Simulation summary

HgPd2Zr (Fmmm, orthorhombic) by HSE06 -> volume 17.4 Å³ per atom
YHf2TaO8 (I-4m2) by LDA -> volume 13.1 Å³ per atom
Ga3Al2P3Sb2 (Imm2) by r2SCAN -> volume 23.5 Å³ per atom
zincblende beryllium telluride, +1.5% isotropic strain within the (111) plane by GFN1-xTB (tight binding) -> volume 21.9 Å³ per atom